Simulation summary

amorphous SiO2 with 4.1 OH/nm², band of the Si-O stretch of O bonded to Hf and Si (mixed with the symmetric Hf-O stretch of O bonded to Hf and Si; motion of the slab's own bonds; the higher in wavenumber of 2 such; one mode per cell) at the reacting site after the step (O)2HfCl2* + H2O → (O)2HfCl(OH)* + HCl (earlier: HfCl4 binds at O-H and loses Cl as HCl, then the grafted group loses Cl as HCl to another O-H), 1.5 nm² cell by rev-vdW-DF2 (remark: one small patch, and a learned potential made the glass; the product may have lower forms) → mean length of the stretching bonds 1.605 Å